DFT results

DFT-HSE06 predicts that AgSnGeSe4 (C2, no. 5) has a density of states within about 0.4 eV of the Fermi level of 0.355 states/eV per atom.
DFT-r2SCAN gives P substituting for N in Hf6N2O (P-31m) (1 in 6) a lattice constant a of 5.644 Å, a lattice constant c of 5.154 Å, a mean distance from the doped site to its 6 nearest neighbours of 2.452 Å and a change in volume per atom of 3.392 %.
DFT-PBEsol gives an As substitutional on In (As_In) in L12 Pt3In (dopant: As, 12.5%) a density of states within about 0.4 eV of the Fermi level of 0.621 states/eV per atom.
DFT-r2SCAN predicts that the neutral H interstitial (H_i) in NaSrLaBr6 (P3, no. 143) (cell size N_atoms = 27) (remark: doubtful: two programs disagree under PBEsol) has a largest spin moment on one atom of 0.571 μB.
DFT-r2SCAN gives double perovskite MgLa2PtO6 an energy of formation of -2.75 eV/atom.
DFT-r2SCAN predicts that Au substituting for Co (next to 9 Co and 3 Rh) in RuRh2Co2 (P3m1) (8.33% Au) has a density of states within about 0.4 eV of the Fermi level of 1.109 states/eV per atom, a spin polarisation near the Fermi level of -12.13 %, a net spin moment of the cell of 22.69 μB and a largest spin moment on one atom of 2.007 μB.
HSE06+D3(BJ) predicts that neutral interstitial S (S_i) in ordered SnS1.25Te0.75 (P3m1, no. 156) (pure-element reservoirs, 36-atom supercell) (remark: doubtful: it includes the strain energy of another functional's geometry) has a defect formation energy of 0.01 eV.
DFT-HSE06 predicts that neutral interstitial Mo (Mo_i) in K2MoO3S (C2/m, no. 12) (cell size N_atoms = 28) has a theoretical widest gap near the Fermi level of 1.624 eV, a theoretical gap between filled and empty levels of 0.755 eV and a net spin moment of the cell of 2 μB.
PBEsol+DMFT predicts that Hf5NbC3 (P31m) has a theoretical band gap of 0.00 eV.
In experiments on undoped Gd2O3 (Ia-3), the band gap is 5.2 eV. HISS predicts that a Mo substitutional on Gd (Mo_Gd) (site 2 of 2) in gadolinium oxide (Gd2O3) (Ia-3, no. 206) (sublattice concentration 1/16) (remark: doubtful) has a theoretical widest gap near the Fermi level of 3.146 eV.
DFT (LDA) predicts that the (11-20) surface of Ga3N2P (P3m1) (5.1 Å film) has an electron affinity of 4.69 eV.
DFT-r2SCAN gives the (100) face of HfTi2Al2 (P4/mbm, no. 127) (11.1 Å thick film) a density of states within about 0.2 eV of the Fermi level of 1.038 states/eV per atom.
DFT (LDA) predicts that a (100)-cut slab of ordered Cd0.6Zn0.4S (slab thickness ca. 8 Å, Miller indices {110} referred to the underlying cubic lattice) has an ionization energy of 6.19 eV.
SG4 predicts that the (010) face of Sc6ZnAl5 (Cmmm, no. 65) (7.1 Å thick film) (remark: doubtful: it includes the strain energy of another functional's geometry) has a surface energy of 1.57 J/m2.
DFT (LDA) gives CuAuSn8 (C222, no. 21) a density of states within about 0.4 eV of the Fermi level of 0.440 states/eV per atom.
BEEF-vdW predicts that the (101) face of Rb2TeBr4I2 (I4/m, no. 87) (12.7 Å thick film) has a theoretical band gap of 2.11 eV.
PET-OMat-S (machine-learned potential) predicts that the (100) face of MgCu2GeSe4 (I-42m, no. 121) (14.3 Å thick film) has a surface energy of 0.65 J/m2.
DFT-HSE06 predicts that an As substitutional on C (As_C) in aluminum tetraoxycarbide (Al4CO4) (Cmc21, no. 36) (sublattice concentration 1/6) has a theoretical widest gap near the Fermi level of 4.708 eV and a theoretical gap between filled and empty levels of 0.000 eV.
r2SCAN+D3(BJ) gives a two-dimensional crystal of ordered Sn0.75Ge0.25SSe (Pm, no. 6) (1 monolayer) a cleavage energy of 0.30 J/m2.
SevenNet-0 (machine-learned potential) gives the (010) face of Ru3GaAl2 (Cmmm, no. 65) (19.0 Å thick film) a surface energy of 2.41 J/m2.
DFT-r2SCAN predicts that the (11-20) face of TiTaCN (R3m, no. 160) (7.7 Å thick film) (remark: doubtful) has a density of states within about 0.2 eV of the Fermi level of 0.364 states/eV per atom.
vdW-DF3-opt2 predicts that a neutral As-site vacancy (V_As) (site 1 of 2) in ordered NbAs0.25P0.75 (Pmm2, no. 25) (pure-element reservoirs, 32-atom supercell) (remark: doubtful: it includes the strain energy of another functional's geometry) has a defect formation energy of 3.82 eV.
r2SCAN+rVV10+SOC predicts that La2AlSi (Pmc21, no. 26) has an energy of formation of -0.65 eV/atom.
r2SCAN+D3(BJ) predicts that a two-dimensional crystal of In2Ga4Te3Se3 (Cm, no. 8) (2-layer stack) has a hole mass (harmonic mean over directions) of 0.930 m_e.
DFT-PBEsol gives the (001) face of aragonite calcium carbonate (Pnma, no. 62) (11.9 Å thick film) an electron affinity of 0.92 eV.
DFT-r2SCAN gives a neutral B-site vacancy (V_B) in nordenskiöldine (CaB2SnO6) (cell size N_atoms = 40) a net spin moment of the cell of 3 μB and a largest spin moment on one atom of 0.831 μB.
DSH predicts that Zn substituting for Au in Cs5AuO2Se (P4/mmm) (1 in 4) (remark: doubtful) has a net spin moment of the cell of 1 μB.
DFT-r2SCAN gives a neutral Zr-on-Ti antisite in Zr2TiMoC4 (C2/m) (32-atom cell) a mean outward shift of the defect site's first shell of neighbours of 0.060 Å and a largest shift of a host atom of 0.065 Å.
EV93 predicts that neutral antisite S on the Ge sublattice (S_Ge) in GeSH2 (Cm, no. 8) (cell size N_atoms = 36) has a net spin moment of the cell of 1.999 μB and a largest spin moment on one atom of 0.517 μB.
BEEF-vdW gives the (101) surface of Ta4CoP (P4/mcc) (7.7 Å film) (remark: doubtful: it includes the strain energy of another functional's geometry) a surface energy of 2.63 J/m2.
MACE-MPA-0 (machine-learned potential) gives RuCu6Ni2 (Immm, no. 71) a transverse speed of sound in a polycrystal of 2.545 km/s and an elastic Debye temperature of 370.9 K.
DFT-r2SCAN predicts that a neutral Au vacancy (site 3 of 3) in NiAu5Cu6 (Cmmm) (36-atom cell) has a density of states within about 0.4 eV of the Fermi level of 0.346 states/eV per atom.